First-principles data

FeO4SnZn [#74] | r2SCAN+U | electron effective mass me* along the c direction: 0.28 m0 | electron effective mass along the b axis: 0.29 m0 | me* along a: 0.29 m0
PScTe [#59] | r2SCAN+rVV10 | electron occupation of the 5p subshell per tellurium atom: 4.5 | Te 5p-band center vs. EF (occupied states): -2.23 eV